Task: estimate the PBEsol result for F-site Cl (site 2 of 5) in Ag₃HfF₇ (space group Cm) (14.3% Cl).
Answer: average distance from the dopant site to its nearest neighbor 2.362 Å and lattice volume change on a per-atom basis 34.23 %

Task: estimate the r2SCAN+D3(BJ) result for Te-site Rh in InSiTe₃ (space group P-31m) (5.56% Rh).
Answer: average distance from the dopant site to its nearest neighbor 2.273 Å and lattice volume change on a per-atom basis -4.025 %

Task: estimate the r²SCAN result for F-site Se (site 3 of 5) in SrTaF₇ (space group P2₁/m) (1 in 28).
Answer: average distance from the dopant site to its nearest neighbor 2.578 Å and lattice volume change on a per-atom basis 5.014 %

Task: estimate the r2SCAN+D3(BJ) result for Ge substituting for C in H6CdI2C2N2O2 (space group P-1) (1 in 4).
Answer: average distance from the dopant site to its nearest neighbor 1.513 Å and lattice volume change on a per-atom basis 2.795 %

Task: estimate the r²SCAN result for N-site Se in CuBC₄N₄ (copper(I) tetracyanoborate) (space group P-43m) (12.5% Se) (remark: doubtful: the cells may differ in a second way, such as a distortion that only some of them made, so their differences needn't come from the stated change).
Answer: average distance from the dopant site to its nearest neighbor 1.706 Å and lattice volume change on a per-atom basis 1.912 %